Relaxed structures from a DFT study of S on Te's site at the Zn core of the 30° Shockley partial in ZnTe (F-43m)

They can include metastable forms and reference structures, such as a clean host or a free molecule. Learned potentials proposed many of the starting structures, and made any amorphous part.

The defect in the dipole's cell (STe287Zn288), relaxed in r2SCAN:
576
Lattice="23.1802 -21.2111 1.0321 21.8721 21.2111 -1.1864 0 0 17.2967" pbc="T T T"
Te 11.876 10.111 -0.563
Zn 14.382 10.989 -0.452
Zn 29.397 11.069 -0.534
Te 29.395 13.69 -0.497
Te 16.931 6.587 -0.388
Zn 19.425 7.472 -0.351
Zn 26.933 7.53 -0.411
Te 19.412 10.126 -0.383
Te 26.913 10.162 -0.434
Zn 21.908 11.018 -0.379
Te 14.41 13.663 -0.445
Te 21.921 13.666 -0.356
Zn 16.924 14.534 -0.369
Zn 24.421 14.566 -0.388
Zn 24.53 3.981 -0.264
Te 24.46 6.621 -0.349
Te 24.457 17.208 -0.315
Zn 19.499 18.091 -0.268
Zn 22.242 0.439 -0.066
Zn 29.693 0.515 -0.055
Te 27.264 -0.446 -0.045
Zn 14.738 0.342 0.001
Te 24.952 -3.972 0.125
Zn 19.906 -3.095 0.11
Te 17.433 -3.982 0.171
Zn 27.444 -3.098 0.156
Te 30.057 -7.489 0.29
Te 32.571 -3.904 0.275
Te 15.012 -7.515 0.351
Zn 32.563 -6.606 0.377
Zn 12.476 -3.079 0.352
Zn 10.019 -6.627 0.585
Te 10.003 -4.023 0.639
Te 40.157 -4.016 0.739
Zn 35.085 -3.085 0.651
Zn 5.091 -3.092 0.806
Te 42.805 -0.461 0.899
Te 5.175 -0.445 0.928
Te 35.278 -0.361 0.947
Zn 2.729 0.455 1.027
Zn 40.347 0.454 0.954
Te 40.533 3.097 1.177
Zn 5.514 3.969 1.277
Zn 35.463 4.049 1.351
Te 35.639 6.666 1.401
Zn 33.169 1.015 1.541
Zn 8.106 7.461 1.485
Te 10.69 2.972 1.567
S 33.176 3.307 1.577
Zn 30.664 7.591 1.603
Te 30.656 10.204 1.615
Zn 13.173 3.896 1.722
Te 13.153 6.571 1.675
Te 28.202 6.651 1.743
Te 15.648 10.121 1.721
Zn 25.657 11.044 1.736
Zn 28.158 14.581 1.682
Zn 28.236 4.02 1.826
Te 20.704 6.607 1.821
Zn 15.653 7.454 1.759
Zn 23.189 7.499 1.81
Te 23.167 10.143 1.782
Zn 18.151 11.001 1.775
Te 18.172 13.658 1.794
Te 25.661 13.681 1.763
Zn 20.678 14.548 1.812
Te 18.293 3.072 1.882
Te 25.796 3.089 1.908
Zn 20.773 3.959 1.905
Te 20.724 17.199 1.884
Zn 23.234 18.105 1.861
Zn 11.172 0.299 1.982
Te 23.516 -0.452 2.111
Te 31.051 -0.349 2.124
Zn 18.506 0.43 2.101
Zn 25.976 0.452 2.09
Te 16.058 -0.471 2.17
Te 26.147 -18.106 2.282
Zn 21.174 -17.209 2.308
Te 21.181 -3.98 2.28
Te 28.766 -3.933 2.343
Zn 16.172 -3.105 2.337
Zn 23.662 -3.098 2.268
Te 21.247 -14.564 2.387
Te 28.752 -14.579 2.405
Zn 23.758 -13.679 2.372
Te 23.78 -11.025 2.397
Zn 18.772 -10.149 2.431
Zn 26.287 -10.148 2.418
Te 18.751 -7.51 2.41
Te 26.284 -7.486 2.384
Zn 21.24 -6.625 2.364
Zn 28.79 -6.613 2.437
Zn 31.276 -3.061 2.392
Zn 16.279 -13.675 2.473
Te 31.301 -11.07 2.508
Te 16.277 -11.042 2.509
Zn 13.76 -6.643 2.528
Te 13.721 -4.028 2.482
Zn 33.808 -10.195 2.612
Te 33.822 -7.506 2.56
Zn 11.284 -10.139 2.675
Te 11.271 -7.524 2.719
Zn 36.337 -6.654 2.735
Te 36.379 -3.971 2.798
Zn 8.809 -3.101 2.845
Te 6.306 -4.002 2.944
Zn 38.922 -3.122 2.903
Te 8.86 -0.477 3.082
Te 39.068 -0.458 3.096
Zn 6.437 0.476 3.084
Zn 36.638 0.512 3.127
Zn 44.062 0.452 3.074
Te 1.468 -0.451 3.174
Zn 39.298 4.016 3.332
Te 6.774 3.106 3.444
Te 36.772 3.133 3.437
Zn 9.366 3.915 3.641
Zn 32 4.066 3.57
Zn 34.426 7.586 3.579
Te 9.352 6.587 3.672
Te 31.947 6.68 3.714
Zn 11.873 7.435 3.818
Te 11.88 10.121 3.763
Zn 29.397 11.07 3.793
Te 29.395 13.691 3.831
Te 14.512 3.049 3.94
Te 16.935 6.595 3.94
Zn 26.933 7.53 3.906
Te 19.412 10.13 3.942
Te 26.912 10.162 3.89
Zn 14.385 10.997 3.872
Zn 21.909 11.02 3.946
Te 14.408 13.67 3.873
Zn 24.421 14.567 3.936
Te 29.557 3.14 3.957
Zn 16.999 3.939 4.025
Te 24.459 6.621 3.973
Zn 19.429 7.478 3.977
Te 21.921 13.668 3.968
Zn 16.924 14.535 3.955
Te 24.457 17.209 4.007
Te 22.06 3.081 4.084
Zn 24.527 3.981 4.06
Zn 19.497 18.092 4.056
Zn 29.678 0.524 4.241
Te 12.357 -0.498 4.31
Te 19.786 -0.454 4.275
Te 27.255 -0.445 4.271
Zn 14.792 0.421 4.321
Zn 22.247 0.441 4.256
Te 24.95 -3.971 4.446
Zn 19.912 -3.096 4.434
Te 22.392 -18.11 4.46
Zn 24.917 -17.217 4.451
Te 24.994 -14.564 4.53
Te 22.507 -7.5 4.53
Zn 25.002 -6.625 4.534
Te 17.443 -3.99 4.498
Zn 27.441 -3.097 4.476
Te 17.507 -14.563 4.62
Zn 20.013 -13.674 4.556
Zn 27.517 -13.698 4.569
Te 20.023 -11.031 4.586
Te 27.539 -11.034 4.586
Zn 22.523 -10.149 4.557
Te 30.06 -7.499 4.614
Zn 17.497 -6.624 4.576
Te 32.586 -3.909 4.604
Zn 12.459 -3.106 4.634
Zn 30.056 -10.182 4.663
Zn 15.04 -10.147 4.684
Te 15.017 -7.525 4.678
Zn 32.564 -6.61 4.698
Te 12.541 -11.012 4.818
Zn 10.024 -6.644 4.905
Te 10.005 -4.033 4.978
Zn 35.124 -3.143 4.977
Te 40.156 -4.015 5.061
Zn 5.092 -3.094 5.125
Te 42.801 -0.459 5.223
Te 5.181 -0.446 5.236
Te 35.367 -0.459 5.275
Zn 2.734 0.456 5.343
Zn 40.342 0.454 5.275
Zn 10.044 0.299 5.406
Te 40.511 3.099 5.481
Zn 5.528 3.964 5.617
Zn 35.679 4.096 5.659
Te 35.674 6.707 5.722
Te 10.587 2.963 5.809
Te 33.172 3.281 5.841
Zn 8.114 7.442 5.843
Zn 33.175 0.723 5.855
Zn 30.676 7.552 5.903
Te 30.665 10.177 5.926
Te 13.128 6.519 6.001
Te 15.638 10.104 6.043
Zn 28.149 14.575 6.01
Zn 13.137 3.813 6.056
Zn 28.268 4.024 6.121
Te 20.707 6.608 6.146
Te 28.205 6.65 6.06
Zn 15.627 7.43 6.085
Zn 23.192 7.498 6.134
Te 23.166 10.141 6.107
Zn 18.143 10.992 6.101
Zn 25.655 11.038 6.061
Te 18.168 13.652 6.117
Te 25.655 13.673 6.088
Zn 20.675 14.545 6.136
Te 18.301 3.072 6.212
Te 25.816 3.092 6.22
Zn 20.779 3.96 6.233
Te 20.725 17.197 6.207
Zn 23.237 18.104 6.186
Te 23.518 -0.448 6.436
Te 30.972 -0.439 6.437
Zn 18.511 0.428 6.417
Zn 25.979 0.454 6.413
Te 16.063 -0.465 6.486
Te 26.156 -18.106 6.605
Zn 21.157 -17.213 6.624
Te 21.184 -3.975 6.606
Zn 16.16 -3.104 6.647
Zn 23.666 -3.095 6.592
Te 21.241 -14.568 6.708
Te 28.756 -14.584 6.736
Zn 23.752 -13.683 6.694
Te 23.773 -11.031 6.719
Zn 26.28 -10.159 6.74
Te 18.757 -7.501 6.737
Te 26.272 -7.5 6.706
Zn 21.245 -6.619 6.689
Te 28.738 -3.97 6.664
Zn 31.243 -3.115 6.714
Zn 16.304 -13.645 6.801
Te 31.302 -11.082 6.843
Te 16.292 -11.021 6.836
Zn 18.786 -10.137 6.756
Zn 13.757 -6.628 6.841
Zn 28.776 -6.639 6.757
Te 13.706 -4.013 6.797
Zn 33.804 -10.196 6.939
Te 33.82 -7.51 6.884
Zn 11.283 -10.139 6.998
Te 11.27 -7.523 7.047
Zn 36.34 -6.677 7.069
Te 36.392 -4.003 7.14
Zn 8.768 -3.065 7.149
Zn 38.927 -3.132 7.232
Te 6.287 -4.014 7.269
Te 39.087 -0.467 7.427
Zn 6.474 0.387 7.406
Zn 44.068 0.451 7.396
Te 1.476 -0.45 7.495
Te 8.869 -0.512 7.542
Zn 36.661 0.505 7.458
Zn 39.343 4.015 7.676
Te 6.757 3.052 7.781
Te 36.836 3.126 7.791
Zn 34.435 7.584 7.906
Zn 9.35 3.782 7.986
Te 9.36 6.505 8.014
Zn 31.896 4.12 8.061
Te 31.936 6.722 8.066
Zn 11.86 7.421 8.136
Te 11.874 10.108 8.084
Zn 29.405 11.055 8.107
Te 29.398 13.68 8.149
Zn 26.939 7.525 8.232
Te 26.917 10.157 8.212
Zn 14.382 10.983 8.197
Te 14.41 13.654 8.205
Te 14.498 3.01 8.268
Te 29.501 3.12 8.305
Zn 16.974 3.927 8.342
Te 16.931 6.588 8.261
Te 24.464 6.619 8.297
Zn 19.426 7.472 8.299
Te 19.411 10.127 8.267
Zn 21.908 11.018 8.271
Te 21.919 13.666 8.293
Zn 16.923 14.53 8.281
Zn 24.42 14.565 8.262
Te 24.456 17.208 8.334
Te 22.069 3.082 8.407
Zn 24.54 3.979 8.377
Zn 19.5 18.089 8.381
Te 12.342 -0.551 8.505
Te 19.779 -0.451 8.601
Te 27.249 -0.455 8.596
Zn 22.242 0.44 8.581
Zn 29.678 0.502 8.575
Zn 14.739 0.342 8.65
Te 22.385 -18.11 8.776
Zn 24.912 -17.22 8.768
Te 17.433 -3.981 8.818
Te 24.945 -3.977 8.771
Zn 19.906 -3.094 8.757
Zn 27.436 -3.108 8.801
Te 17.519 -14.561 8.946
Te 24.989 -14.566 8.852
Zn 20.021 -13.672 8.882
Zn 27.509 -13.696 8.89
Te 20.028 -11.03 8.912
Te 27.535 -11.033 8.908
Zn 22.527 -10.15 8.882
Te 22.506 -7.502 8.855
Te 30.056 -7.498 8.937
Zn 17.494 -6.615 8.9
Zn 25.002 -6.63 8.859
Te 32.581 -3.918 8.927
Zn 30.05 -10.174 8.983
Zn 15.041 -10.136 9.007
Te 15.012 -7.513 8.998
Zn 32.563 -6.615 9.024
Zn 12.476 -3.08 9
Te 12.543 -11.011 9.141
Zn 10.02 -6.629 9.233
Te 10.003 -4.025 9.287
Zn 35.119 -3.144 9.298
Te 40.159 -4.021 9.389
Zn 5.09 -3.094 9.457
Te 42.812 -0.463 9.548
Te 35.36 -0.455 9.594
Te 5.173 -0.446 9.578
Zn 40.355 0.452 9.605
Zn 2.727 0.455 9.675
Te 40.54 3.096 9.824
Zn 5.509 3.967 9.925
Zn 35.683 4.101 9.983
Te 35.678 6.71 10.05
Zn 8.104 7.458 10.133
Zn 33.172 0.733 10.19
Te 10.689 2.971 10.215
Te 33.174 3.291 10.239
Te 13.152 6.571 10.324
Zn 30.667 7.576 10.252
Te 30.66 10.193 10.262
Zn 28.162 14.573 10.329
Zn 13.173 3.895 10.37
Te 28.204 6.647 10.391
Zn 15.652 7.453 10.409
Te 15.647 10.12 10.372
Te 23.17 10.14 10.43
Zn 18.15 11 10.425
Zn 25.662 11.039 10.384
Te 18.17 13.658 10.444
Te 25.663 13.677 10.411
Te 18.3 3.073 10.531
Zn 28.243 4.019 10.468
Te 20.708 6.607 10.47
Zn 23.195 7.496 10.459
Zn 20.676 14.547 10.461
Te 20.723 17.198 10.535
Zn 23.233 18.105 10.51
Zn 11.171 0.298 10.63
Te 25.799 3.086 10.556
Zn 20.783 3.958 10.556
Zn 25.975 0.448 10.737
Te 16.06 -0.47 10.819
Te 23.515 -0.452 10.759
Te 30.974 -0.442 10.767
Zn 18.508 0.431 10.75
Te 26.141 -18.106 10.929
Te 21.18 -3.977 10.928
Zn 23.661 -3.098 10.916
Zn 21.178 -17.212 10.956
Te 21.248 -14.567 11.035
Zn 23.757 -13.683 11.02
Te 23.776 -11.031 11.045
Te 26.272 -7.502 11.032
Zn 21.243 -6.62 11.012
Te 28.736 -3.973 10.989
Zn 16.173 -3.104 10.986
Zn 31.242 -3.121 11.038
Te 28.749 -14.581 11.053
Zn 16.309 -13.643 11.122
Zn 26.282 -10.16 11.066
Zn 18.786 -10.136 11.079
Te 18.755 -7.501 11.058
Zn 28.776 -6.643 11.085
Te 13.721 -4.028 11.13
Te 31.299 -11.074 11.157
Te 16.292 -11.018 11.157
Te 33.82 -7.514 11.21
Zn 13.76 -6.643 11.176
Zn 33.806 -10.201 11.261
Zn 11.286 -10.142 11.323
Te 11.272 -7.526 11.367
Zn 36.339 -6.676 11.393
Te 36.389 -4.001 11.464
Zn 8.808 -3.102 11.492
Te 6.307 -4.008 11.591
Zn 38.926 -3.131 11.556
Te 8.859 -0.478 11.73
Zn 6.437 0.476 11.732
Zn 44.063 0.453 11.726
Te 1.468 -0.451 11.824
Te 39.086 -0.467 11.75
Zn 36.66 0.507 11.778
Zn 39.345 4.016 12.004
Te 6.772 3.106 12.091
Te 36.838 3.127 12.119
Zn 34.435 7.584 12.236
Zn 9.365 3.915 12.289
Te 9.351 6.587 12.321
Te 31.935 6.724 12.405
Te 11.879 10.121 12.414
Zn 29.404 11.058 12.446
Zn 31.899 4.122 12.457
Zn 11.872 7.434 12.467
Te 26.917 10.157 12.54
Zn 14.384 10.995 12.526
Te 14.408 13.667 12.536
Te 29.398 13.682 12.48
Te 14.514 3.049 12.588
Te 29.502 3.119 12.643
Te 16.936 6.595 12.588
Te 24.466 6.618 12.625
Zn 19.43 7.477 12.624
Zn 26.94 7.524 12.561
Te 19.413 10.129 12.59
Zn 21.911 11.019 12.593
Te 21.922 13.666 12.616
Zn 16.923 14.534 12.608
Zn 24.422 14.566 12.583
Te 22.072 3.082 12.737
Zn 17.001 3.939 12.673
Zn 24.544 3.978 12.718
Te 24.457 17.208 12.654
Zn 19.497 18.092 12.708
Te 19.789 -0.452 12.925
Te 27.246 -0.455 12.921
Zn 22.25 0.441 12.908
Zn 29.676 0.501 12.903
Te 12.357 -0.499 12.958
Zn 14.792 0.421 12.969
Te 22.388 -18.11 13.114
Zn 24.915 -17.219 13.101
Te 17.444 -3.988 13.148
Te 24.942 -3.977 13.095
Zn 19.913 -3.095 13.084
Zn 27.432 -3.107 13.123
Te 24.993 -14.566 13.18
Zn 20.021 -13.672 13.206
Zn 27.515 -13.701 13.218
Te 20.027 -11.029 13.236
Te 27.537 -11.037 13.235
Zn 22.525 -10.149 13.206
Te 22.504 -7.501 13.179
Zn 17.498 -6.621 13.225
Zn 24.999 -6.63 13.183
Te 17.519 -14.56 13.27
Zn 30.055 -10.187 13.313
Zn 15.042 -10.143 13.333
Te 15.018 -7.521 13.328
Te 30.057 -7.506 13.263
Zn 32.562 -6.615 13.347
Te 32.58 -3.918 13.25
Zn 12.459 -3.107 13.282
Te 12.543 -11.011 13.467
Zn 10.024 -6.645 13.553
Te 10.005 -4.034 13.625
Zn 35.118 -3.138 13.622
Te 40.156 -4.016 13.718
Zn 5.093 -3.096 13.771
Te 42.803 -0.46 13.877
Te 5.182 -0.448 13.884
Te 35.359 -0.45 13.916
Zn 40.344 0.455 13.933
Zn 2.736 0.456 13.992
Zn 10.045 0.298 14.053
Te 40.52 3.098 14.164
Zn 5.529 3.965 14.266
Zn 35.682 4.093 14.312
Te 35.676 6.706 14.377
Zn 33.173 0.731 14.525
Te 10.587 2.963 14.457
Zn 8.115 7.443 14.493
Te 33.179 3.287 14.634
Te 13.128 6.519 14.649
Zn 30.674 7.558 14.595
Te 30.664 10.182 14.596
Zn 13.137 3.813 14.703
Te 28.206 6.647 14.723
Zn 15.627 7.429 14.734
Te 15.64 10.103 14.695
Zn 18.144 10.991 14.749
Zn 25.656 11.038 14.708
Te 25.656 13.673 14.735
Zn 28.149 14.575 14.655
Zn 28.279 4.021 14.82
Te 20.708 6.607 14.794
Zn 23.193 7.498 14.782
Te 23.166 10.14 14.754
Te 18.17 13.652 14.767
Zn 20.677 14.545 14.784
Zn 23.239 18.104 14.833
Te 18.302 3.072 14.859
Te 25.825 3.091 14.894
Zn 20.78 3.959 14.88
Te 20.727 17.197 14.857
Te 16.063 -0.464 15.134
Te 23.522 -0.448 15.088
Te 30.97 -0.439 15.093
Zn 18.512 0.428 15.066
Zn 25.984 0.453 15.069
Zn 23.667 -3.094 15.244
Te 26.157 -18.106 15.254
Zn 21.163 -17.212 15.287
Zn 23.754 -13.683 15.344
Zn 21.245 -6.619 15.339
Te 21.185 -3.975 15.256
Te 28.732 -3.971 15.311
Zn 16.16 -3.104 15.296
Te 21.243 -14.567 15.361
Te 28.757 -14.583 15.386
Zn 16.305 -13.646 15.446
Te 23.773 -11.031 15.369
Zn 26.28 -10.159 15.389
Zn 18.786 -10.137 15.404
Te 18.757 -7.501 15.386
Te 26.271 -7.5 15.355
Zn 28.774 -6.639 15.404
Te 13.706 -4.013 15.446
Zn 31.235 -3.114 15.354
Te 31.302 -11.08 15.494
Te 16.293 -11.021 15.484
Te 33.819 -7.505 15.536
Zn 13.757 -6.628 15.491
Zn 33.804 -10.192 15.589
Zn 11.283 -10.137 15.648
Te 11.271 -7.522 15.696
Zn 36.335 -6.657 15.723
Te 36.377 -3.976 15.801
Zn 8.768 -3.065 15.796
Te 6.288 -4.014 15.915
Zn 38.918 -3.124 15.882
Zn 44.07 0.451 16.047
Te 1.478 -0.451 16.144
Te 39.069 -0.459 16.078
Zn 6.475 0.387 16.053
Zn 36.646 0.524 16.112
Te 8.87 -0.512 16.19
Zn 39.309 4.016 16.345
Te 6.759 3.053 16.429
Te 36.787 3.138 16.481
Zn 9.352 3.783 16.634
Zn 34.428 7.589 16.56
Te 9.361 6.507 16.662
Te 31.946 6.694 16.75
Zn 11.861 7.422 16.784
Te 14.497 3.01 16.915
Zn 32 4.085 16.935
Te 29.56 3.133 16.999
Zn 16.973 3.926 16.988
Te 22.063 3.081 17.058
Te 12.341 -0.55 17.153
Te 19.779 -0.452 17.25
Te 22.393 -18.11 17.433
Zn 24.918 -17.218 17.419
Te 24.992 -14.564 17.502
Zn 20.017 -13.673 17.532
Zn 27.511 -13.693 17.54
Zn 22.526 -10.149 17.532
Te 22.509 -7.5 17.504
Zn 17.493 -6.617 17.549
Zn 25.004 -6.626 17.509
Te 17.512 -14.562 17.596
Te 20.026 -11.031 17.561
Te 27.537 -11.029 17.558
Zn 30.051 -10.167 17.633
Zn 15.04 -10.139 17.656
Te 12.542 -11.009 17.79
